DFT results

r2SCAN+rVV10 gives CoTlTe2 [#164] a mass density of 8.56 g/cm^3, an E_compound − E_competing phases of 59 meV per atom, an atomization energy per atom of 3.26 eV/atom and a DOS(EF) of 0.29 per eV per atom.
r2SCAN+rVV10 gives BeCaI4 [#88] a mass density of 4.63 g/cm^3, an E_compound − E_competing phases of 107 meV per atom and an atomization energy per atom of 3.13 eV/atom.
PBEsol predicts that ordered Mg0.5Zn0.5Pd [#123] has a mass density of 8.70 g/cm^3 and a DOS(EF) of 0.23 per eV per atom.
r2SCAN gives ZnTiMoO6 [R3] a mass density of 4.88 g/cm^3, an E_compound − E_competing phases of 93 meV per atom and an atomization energy per atom of 5.54 eV/atom.
r2SCAN+rVV10 predicts that VCa2N3 [#15] has a mass density of 3.47 g/cm^3, an E_compound − E_competing phases of -143 meV per atom and an atomization energy per atom of 5.42 eV/atom.
r2SCAN gives In2Tl2Ba [#139] a mass density of 8.10 g/cm^3, an E_compound − E_competing phases of 52 meV per atom, an atomization energy per atom of 2.57 eV/atom and a DOS(EF) of 0.26 per eV per atom.
PBEsol gives Y2PoS [R-3m] a mass density of 6.94 g/cm^3 and a DOS(EF) of 0.26 per eV per atom.
r2SCAN predicts that chalcopyrite-type copper iron selenide has a mass density of 5.46 g/cm^3 and an atomization energy per atom of 3.76 eV/atom. When it is measured, the density is 5.45 g/cm³ (eskebornite, X-ray density).
r2SCAN predicts that Nb2LuHoC4 [#74] has a mass density of 9.30 g/cm^3, an E_compound − E_competing phases of 1 meV per atom and a DOS(EF) of 0.15 per eV per atom.
r2SCAN+U+rVV10 gives MnMgBr4 [#166] a mass density of 4.13 g/cm^3 and an E_compound − E_competing phases of 0 meV per atom.
r2SCAN gives Tl3Hg [#221] a mass density of 11.74 g/cm^3, an E_compound − E_competing phases of 37 meV per atom, an atomization energy per atom of 1.65 eV/atom and a DOS(EF) of 0.62 per eV per atom.
r2SCAN gives CaSr2P2 [#36] a mass density of 3.06 g/cm^3, an E_compound − E_competing phases of 21 meV per atom and an atomization energy per atom of 3.77 eV/atom.
r2SCAN+D4 predicts that Nb2OCl7 [Cm] has a mass density of 2.86 g/cm^3 and an E_compound − E_competing phases of 28 meV per atom.
r2SCAN gives PdMgAs [#139] a mass density of 6.47 g/cm^3, an E_compound − E_competing phases of -6 meV per atom, an atomization energy per atom of 3.53 eV/atom and a DOS(EF) of 0.23 per eV per atom.
r2SCAN predicts that molybdenum monocarbide [#160] has a mass density of 8.66 g/cm^3, an E_compound − E_competing phases of 162 meV per atom, an atomization energy per atom of 6.62 eV/atom and a DOS(EF) of 0.55 per eV per atom. When MoC (hexagonal) is measured, the density is 8.78 g/cm³.
r2SCAN gives TlScO2 [Pmmn] a mass density of 7.31 g/cm^3.
r2SCAN gives La2NBr3 [#15] a mass density of 5.30 g/cm^3, an E_compound − E_competing phases of 21 meV per atom and an atomization energy per atom of 4.99 eV/atom.
r2SCAN+D4 gives Ag2HgSI2 [Cmc21] a mass density of 6.26 g/cm^3 and an E_compound − E_competing phases of 1 meV per atom. When Ag2HgSI2 (orthorhombic) is measured, the density is 6.35 g/cm³ (X-ray density).
r2SCAN+D4 predicts that VNCl4 [#2] has a mass density of 2.49 g/cm^3 and an E_compound − E_competing phases of 290 meV per atom.
r2SCAN predicts that Ag2Yb [#74] has a mass density of 9.68 g/cm^3, an E_compound − E_competing phases of -28 meV per atom, an atomization energy per atom of 2.89 eV/atom and a DOS(EF) of 0.57 per eV per atom.
r2SCAN+rVV10 predicts that rubidium tin bromide [#74] has a mass density of 4.01 g/cm^3, an E_compound − E_competing phases of 38 meV per atom and an atomization energy per atom of 3.05 eV/atom.
LDA gives TaSeS [#156] a mass density of 8.44 g/cm^3 and a DOS(EF) of 0.49 per eV per atom.
r2SCAN+rVV10 gives ScKBrCl2 [#63] a mass density of 2.89 g/cm^3, an E_compound − E_competing phases of 41 meV per atom, an atomization energy per atom of 3.97 eV/atom and a DOS(EF) of 0.39 per eV per atom.
r2SCAN gives sodium sulphate [#5] a mass density of 2.48 g/cm^3 and an atomization energy per atom of 4.25 eV/atom. Experimentally, Na2SO4 (Fddd) has a cohesive energy of 687.7 kcal/mol, or 4.26 eV per atom (standard atomization enthalpy). Experimentally, Na2SO4 (orthorhombic, Fddd) has a density of 2680 kg/m³ (298 K).
r2SCAN+rVV10 predicts that zinc-blende manganese(II) telluride has a mass density of 4.91 g/cm^3 and an atomization energy per atom of 3.52 eV/atom. In experiments on MnTe (P63/mmc), the cohesive energy is 585 kJ/mol (heats of formation). In experiments on MnTe (hexagonal, P63/mmc), the density is 6 g/cm³ (298 K).
r2SCAN predicts that zirconium nitride chloride [#129] has a mass density of 4.38 g/cm^3, an E_compound − E_competing phases of 201 meV per atom and an atomization energy per atom of 5.85 eV/atom.
r2SCAN predicts that Al3Ir2 [#164] has a mass density of 9.97 g/cm^3 and a DOS(EF) of 0.551 per eV per atom.
r2SCAN+U predicts that lithium nickelate [#14] has a mass density of 4.91 g/cm^3 and an E_compound − E_competing phases of 25 meV per atom. In experiments on LiNiO2 (R-3m), the density is 4.8 g/cm³.
r2SCAN predicts that CdIn2S4 [I-4] has a mass density of 4.25 g/cm^3 and an E_compound − E_competing phases of 41 meV per atom. In the lab, CdIn2S4 (spinel, Fd-3m) shows a density of 4.934 g/cm³ (X-ray density).
r2SCAN+rVV10 predicts that SrCs2H2F2 [#139] has a mass density of 3.77 g/cm^3, an E_compound − E_competing phases of 25 meV per atom and an atomization energy per atom of 3.40 eV/atom.
r2SCAN+rVV10 predicts that AlBiPbTe4 [#164] has a mass density of 6.50 g/cm^3, an atomization energy per atom of 3.11 eV/atom and a DOS(EF) of 0.108 per eV per atom.
PBEsol gives PdAsS [#198] a mass density of 6.82 g/cm^3 and a DOS(EF) of 0.51 per eV per atom.